First-principles data

CaLa2Y in R3m by r²SCAN → largest on-site spin moment (sphere-integrated) 0.25 Bohr magnetons
V2NiPd3 in Pmm2 by r²SCAN → largest on-site spin moment (sphere-integrated) 1.45 Bohr magnetons
RbCo2ScBr8 in C2/m by r2SCAN+U+rVV10 → largest on-site spin moment (sphere-integrated) 2.59 Bohr magnetons
AcCrO3 in Pm-3m by r2SCAN+U → largest on-site spin moment (sphere-integrated) 2.36 Bohr magnetons
MnZrCl6 in R-3 by r2SCAN+U+rVV10 → largest on-site spin moment (sphere-integrated) 4.49 Bohr magnetons
MoMnSb in F-43m by r²SCAN → largest on-site spin moment (sphere-integrated) 0.93 Bohr magnetons
Ba2AgRuO6 in Pmmn by r²SCAN → largest on-site spin moment (sphere-integrated) 0.85 Bohr magnetons
Cs3Ba2USe6 in C2/m by r2SCAN+rVV10 → largest on-site spin moment (sphere-integrated) 1.35 Bohr magnetons